| Compound | Symmetry | Case | Functional | Remark | Result |
|---|---|---|---|---|---|
| MgMnRh2 | P4/mmm, No. 123 | - | PBEsol+DMFT | - | largest lasting magnetic moment of any d shell in the paramagnetic regime 3.694 μ_B; maximum short-time (τ = 0) d-shell moment 3.845 μ_B |
| Y2Pd2Al | P4/mbm, No. 127 | neutral H at an interstitial site, 30 atoms/cell | HSE06 | - | electronic density of states near the Fermi level (within about 0.4 eV) 0.467 states/eV per atom |
| CdHgZn2S4 | I-4, No. 82 | - | HSE06 | doubtful: it includes the strain energy of another functional's geometry | HgZnS2–CdZnS2 mixing energy (I-42d endmembers as reference) -0.304 meV/atom |
| Ba3NiRu2Ir3Sb5As | P1 | - | PET-OMat-S (machine-learned potential) | - | GH 23.06 GPa; Hill Young's modulus EH 61.42 GPa; highest Γ-point phonon frequency of the simulation cell 239.4 cm^-1; Ba3NiRu2Ir3As6–Ba3NiRu2Ir3Sb6 mixing energy (F222 endmembers as reference) 3.548 meV/atom; Poisson's ratio (Voigt–Reuss–Hill average) 0.332; longitudinal sound velocity vl (polycrystalline) 3.250 km/s |
| Sc3RuCo2Sn3 | P-62m | (10-10) surface, 6.4 Å film | PBEsol | - | total magnetic moment per atom 0.00 Bohr magnetons per atom |
| Zr6MoRh | I4/mmm, No. 139 | (100)-oriented surface, 7.0 Å thick film | r2SCAN | - | E_surf 1.66 J m⁻² |
| Ti5In2Bi | I4/mmm, No. 139 | - | vdW-DF3-opt2 | - | electronic density of states near the Fermi level (within about 0.2 eV) 0.926 states/eV per atom |
| Ta2Pt9Al | P4/mmm, No. 123 | Nb-for-Ta substitution, 1-in-4 replacement | PBEsol | - | electronic density of states near the Fermi level (within about 0.4 eV) 0.656 states/eV per atom |